Computed values

| crystal | symmetry | system | theory | remark | energy of defect formation with the Fermi level at the gap centre [eV] |
|---|---|---|---|---|---|
| BaSbO2Cl | Cmcm | N on O's site, in the growth that favours it most | r2SCAN with HSE06 band edges | further charges may be stable | 2.33 |
| LiGaSi2O6 | C2/c | interstitial H, in the growth that favours it most | r2SCAN with HSE06 band edges | The perfect crystal gains by a distortion that a defect or a carrier set off in another calculation, so it is probably unstable at 0 K, and these numbers are for the undistorted form | 0.89 |
| orpiment (As2S3) | P21/c | F on S's site, site 4e at 0.06 0.71 0.12, in the growth that favours it most | r2SCAN+rVV10 with HSE06 band edges | - | 1.19 |
| AgMg$_{2}$InTe$_{4}$ | I$\bar{4}$2m, No. 121 | Mg on the Ag site, in the growth environment that most promotes this defect | r2SCAN+rVV10 with HSE06 band edges | further charges may be stable | 0.14 |
| Al$_{2}$CS | P$\bar{4}$m2, No. 115 | S vacancy, in the growth environment that most promotes this defect | r2SCAN with HSE06 band edges | further charges may be stable | 1.05 |
| monoclinic SrAl$_{2}$O$_{4}$ | - | Cl atom occupying an O lattice site, lattice site 2a (0.34 0.5 0.33), growth environment most favourable for its incorporation | r2SCAN with HSE06 band edges | - | 1.18 |
| Bi$_{2}$Mg$_{4}$O$_{9}$ | P$\bar{3}$c1, No. 165 | O self-interstitial, at the chemical potentials of the host's decomposition phases | r2SCAN with HSE06 band edges | - | 2.08 |
| MgCdZn$_{2}$Se$_{4}$ | I$\bar{4}$2m, No. 121 | Li atom occupying a Zn lattice site, in the growth environment that most promotes this defect | r2SCAN+rVV10 with HSE06 band edges | further charges may be stable | 0.15 |
| Mg$_{2}$ZnN$_{2}$ | I4/mmm, No. 139 | Cr atom occupying a Mg lattice site, at the chemical potentials of the host's decomposition phases | r2SCAN with HSE06 band edges | further charges may be stable | 1.02 |
| MgCd$_{4}$S$_{5}$ | R3m, No. 160 | Cd on the S site, lattice site 3a (0 0 0.15), growth environment most favourable for its incorporation | r2SCAN+rVV10 with HSE06 band edges | - | 1.63 |
| HgGa$_{4}$P$_{4}$Se | R3m, No. 160 | Se on the P site, lattice site 3a (0 0 0.05), growth environment most favourable for its incorporation | r2SCAN with HSE06 band edges | further charges may be stable | 0.65 |
| MgCd$_{2}$ZnTe$_{4}$ | I$\bar{4}$, No. 82 | Tm atom occupying a Cd lattice site, Wyckoff position 2c at (0, 0.5, 0.25), growth conditions giving the defect its lowest formation energy | r2SCAN+rVV10 with HSE06 band edges | further charges may be stable | 0.97 |
| YTa3O9 | P21/m | O vacancy, site 2e at 0.1 0.25 0.98, in the growth that favours it most | r2SCAN with HSE06 band edges | further charges may be stable; By its imaginary polar vibration the perfect crystal would distort at 0 K, and these numbers are for the undistorted form | -2.26 |
| W$_{3}$Se$_{4}$S$_{2}$ | P$\bar{6}$m2, No. 187 | Nb atom occupying a W lattice site, lattice site 1a (0 0 0), growth environment most favourable for its incorporation | r2SCAN+rVV10 with HSE06 band edges | further charges may be stable; The perfect crystal gains by a distortion that a defect or a carrier set off in another calculation, so it is probably unstable at 0 K, and these numbers are for the undistorted form | -0.39 |
| CaYCuTeSe2 | Cmcm | Mg on Cu's site, in the growth that favours it most | r2SCAN+rVV10 with HSE06 band edges | - | 1.14 |
| Ba$_{4}$B$_{2}$ON$_{4}$ | Cmce, No. 64 | Be atom occupying a B lattice site, in the growth environment that most promotes this defect | r2SCAN with HSE06 band edges | further charges may be stable | 1.08 |